First-principles data

formula & symmetry & case & theory & result \\
\hline
BeHgZn2Te4 & I-4 & - & DFT (r2SCAN) & lattice parameter a 6.104 angstrom; c-axis length 12.22 angstrom \\
trigonal Sr$_{3}$HfGe$_{2}$O$_{9}$ & P$\bar{3}$m1, #164 & gallium-for-germanium substitution (Ga$_{Ge}$), 1 of 6 replaced & DFT (r2SCAN) & lattice parameter a 5.532 angstrom; c-axis length 6.804 angstrom; avg. dopant–NN distance (6 neighbors) 1.975 angstrom; per-atom volume change ΔV/V$_{0}$ 1.033 % \\